Simulation summary

Compound  Space group  System  Method  Remark  Result
polar orthorhombic (Pca21) ZrO2 with Sr on 6.25% of the cation sites and compensating vacancies on 3.12% of the O sites  -  unstressed, one Zr30Sr2O62 SQS, uniform polarization inversion, SA-type oxygen displacement across the cation planes, Pbcm structure on the path  r2SCAN meta-GGA  not checked against measurements  polarization switching barrier 126.9 meV per formula unit; end-point energy difference of the switching path (final minus initial) at fixed dopant arrangement 0.1 meV per formula unit; P_s along c (ΔP/2) 63.5 μC cm⁻²
MgO  Fm-3m  As on O's site, charge +1, 2 unpaired electrons, no free-carrier scattering  PBEsol (partly with r²SCAN force constants) + T-matrix and Boltzmann transport  the same calculation in r2SCAN missed its lab check on dopants that give free carriers; the defect's scattering is probably a little low; leaves out scattering by the defect's spin or reorientation  threshold defect concentration (10% decrease in lattice thermal conductivity κ_lat, 300 K) 1.3e+19 cm^-3; threshold defect concentration (50% decrease in lattice thermal conductivity κ_lat, 300 K) 2e+20 cm^-3
the reactant complex of the gas-phase ligand exchange WOCl4 + AlH(CH3)2 → WH(O)Cl3 + Al(CH3)2Cl  -  singlet  ωB97X-D3(BJ)  -  Al–Cl distance (bond formed in the reaction) 3.55 Å; MBO of the Al–Cl bond that forms in the reaction 0.00
elementary step Ru(CH3C(O)CHC(CH2)O)(ads) → Ru(ads) + CH3C(O)CHC(CH2)O(ads) on the Ru(10-15) surface  -  -  optB88-vdW//rev-vdW-DF2  the same calculation in rev-vdW-DF2 missed its lab check; no saddle, and the path may rise further  forward barrier on the proposed reaction coordinate, measured from the adsorbed reactant 1.06 eV
MoOI4 adsorbed on Si-terminated Mo5Si3(110)  -  -  RPBE//rev-vdW-DF2  the same calculation in rev-vdW-DF2 missed its lab check; some starts fell apart, so it may be short-lived  E_ads (negative if bound) -2.35 eV; energy of formation from Mo(s), HI(g), H2O(g) and H2(g) -3.25 eV
an O vacancy in amorphous In-Ga-Zn oxide (In:Ga:Zn = 1:4:1)  -  -  HISS  a learned potential made the glass; not checked against measurements  standard deviation over sites of the lowest single-hop vacancy migration barrier, charge +2 0.40 eV
Si(100) 2×1 with each dimer OH-capped on one atom and H-capped on the other, the OH-capped atoms all on the same side of the row  -  etch step (*Si)2(*SiH)Si(OH) + HF(g) → (*Si)2SiF(OH) + *SiH2 (HF breaking the Si-Si dimer bond), 1.18 nm² slab cell  transition-state theory on ωB97M-V//r²SCAN+rVV10 with a CCSD(T) cluster correction  r2SCAN+rVV10 missed its lab check on barriers; a higher saddle may lie on the way; a lower path may exist  base-10 logarithm of the forward rate per unoccupied site in s⁻¹, from the gas at 1 Torr, 25 °C -21.2; base-10 logarithm of the forward rate per unoccupied site in s⁻¹, from the gas at 1 Torr, 250 °C -10.8; base-10 logarithm of the forward rate per unoccupied site in s⁻¹, from the gas at 1 Torr, 600 °C -5.2; lg(k/s⁻¹) at 25 °C, reactant already adsorbed -21.1; lg(k/s⁻¹) at 250 °C, reactant already adsorbed -6.3; lg(k/s⁻¹) at 600 °C, reactant already adsorbed 1.6
amorphous InGaZnO4 with 6.9 OH per nm²  -  C atom (in C8H25N4Zr; bonded to 3 H and N; one of 8 alike) of reacted Zr(NMe2)4 (turned into C8H25N4Zr (with H from the slab, on Ga and O)), coverage 0.86 per nm²  r²SCAN ΔSCF on r²SCAN+rVV10 geometries  its lab check passed, but had no case like this; one small patch, and a learned potential made the glass; the surface is metastable, as it has a lower form; other products may be lower  C 1s XPS binding energy referred to the vacuum level of the surface before adsorption and calibrated to a single measured peak 290.37 eV